Computed values

Task: estimate the SCAN+rVV10 result for rhombohedral SrNiBr₆ (R3̄).
Answer: ΔHf -1.19 eV per atom